DFT results

BaLa2Ir in R3m, 193Ir Mössbauer spectrum / r²SCAN / isomer shift against Ir metal (Ir) 3.67 mm/s
Y₄MgIr in F4̄3m, 193Ir nuclear gamma resonance (NGR) spectrum / r²SCAN / isomer shift against Ir metal (Ir) 2.64 mm/s
Ti₃Ir₃Ge₂Si in P6̄2m, 193Ir nuclear gamma resonance (NGR) spectrum / r²SCAN / isomer shift against Ir metal (Ir) 0.08 mm/s
Ba₂CaIr in Immm, 193Ir nuclear gamma resonance (NGR) spectrum / r2SCAN+rVV10 / isomer shift against Ir metal (Ir) 3.10 mm/s
Rh₅IrAl₆ in Cmmm, 193Ir nuclear gamma resonance (NGR) spectrum / r²SCAN / isomer shift against Ir metal (Ir) -0.42 mm/s
AgIr2O6 in P-31m, 193Ir Mössbauer spectrum / r²SCAN / isomer shift against Ir metal (Ir) 0.06 mm/s
Co₂Ir in C2/m, 193Ir nuclear gamma resonance (NGR) spectrum / r²SCAN / isomer shift against Ir metal (Ir) 0.53 mm/s
Ti₄IrS₈ in C2/m, 193Ir nuclear gamma resonance (NGR) spectrum / r²SCAN / isomer shift against Ir metal (Ir) -1.46 mm/s
Ni2IrGe in P4/mmm, 193Ir Mössbauer spectrum / r²SCAN / isomer shift against Ir metal (Ir) -0.08 mm/s
SrIrIn5 in P4/mmm, 193Ir Mössbauer spectrum / r²SCAN / isomer shift against Ir metal (Ir) -0.62 mm/s
La₃IrIn₅ in P6̄2m, 193Ir nuclear gamma resonance (NGR) spectrum / r²SCAN / isomer shift against Ir metal (Ir) 0.47 mm/s
Ir₂TaIn in P4/mmm, 193Ir nuclear gamma resonance (NGR) spectrum / r²SCAN / isomer shift against Ir metal (Ir) 0.22 mm/s
CaIrF6 in Fm-3m, 193Ir Mössbauer spectrum / r²SCAN / isomer shift against Ir metal (Ir) -1.78 mm/s
IrAsP in P2₁/c, 193Ir nuclear gamma resonance (NGR) spectrum / r²SCAN / isomer shift against Ir metal (Ir) 0.09 mm/s
IrGaGe₂ in Cmcm, 193Ir nuclear gamma resonance (NGR) spectrum / r²SCAN / isomer shift against Ir metal (Ir) -0.14 mm/s
La₆IrGa₂ in Amm2, 193Ir nuclear gamma resonance (NGR) spectrum / r²SCAN / isomer shift against Ir metal (Ir) 2.13 mm/s